Calculations on B1 Hg2 Li1 Se4 (No. 82) (biaxially strained by +1.5% in the (001) plane) with WC yield an energy difference ΔE with respect to the unstrained lattice of 1.782 meV/atom and a mean in-plane stress σ∥ (positive = tensile) of 0.889 GPa.
With DFT-r2SCAN, we obtain for Ga2PSb (R3m) (+1.2% biaxial strain in the (0001) plane) an energy difference ΔE with respect to the unstrained lattice of 3.137 meV/atom and a mean in-plane stress σ∥ (positive = tensile) of 1.687 GPa.
Calculations on MgZnS2 (P3m1) (+2.4% biaxial strain in the (0001) plane, other dimensions held) with DFT-PBEsol yield an energy difference ΔE with respect to the unstrained lattice of 9.736 meV/atom and a mean in-plane stress σ∥ (positive = tensile) of 3.313 GPa.
Calculations on Ge1 Mg6 O8 (No. 225) (biaxially strained by -4.5% in the (001) plane) with DFT-r2SCAN yield an energy difference ΔE with respect to the unstrained lattice of 46.74 meV/atom and a mean in-plane stress σ∥ (positive = tensile) of -18.40 GPa.
With GFN1-xTB (tight binding), we obtain for c-BAs (+2% biaxial strain in (110), no Poisson relaxation) an energy difference ΔE with respect to the unstrained lattice of 12.55 meV/atom and a mean in-plane stress σ∥ (positive = tensile) of 7.332 GPa.
Calculations on Hf2Sn3S10 (hafnium tin sulfide) (No. 164) (+5.4% shear, axes [11-20] and [0001]) with MACE-MPA-0+D3(BJ) (machine-learned potential) yield an energy difference ΔE with respect to the unstrained lattice of 2.359 meV/atom and a shear component of the stress tensor of 0.634 GPa.
Calculations on Os1 P4 Si4 (No. 1) (+1.5% [010] uniaxial strain) with DFT-PBEsol yield an energy difference ΔE with respect to the unstrained lattice of 2.446 meV/atom and a σ (uniaxial, tension positive) of 3.135 GPa.
Calculations on InN (indium nitride) (-1.6% [11-20] uniaxial strain) with vdW-DF2 yield an energy difference ΔE with respect to the unstrained lattice of 1.987 meV/atom and a σ (uniaxial, tension positive) of -2.252 GPa.